formula & space group & case & functional & remark & isotropic HFCC of ⁸⁹Y [MHz] & Y-89 axial HFCC b (A∥ = a_iso + 2b) [MHz] \\
\hline
cubic yttrium oxide & Ia3̄, No. 206 & N–N complex (N_O–N_O), charge +3, spin 1/2, about C1 symmetry, nucleus: Y with 5 O at 2.15 to 2.31 Å and 1 N at 2.62 Å, 3.35 Å from the atom with the most spin & HSE06 & the isotropic part lacks core polarization & -8.99 & -1.75 \\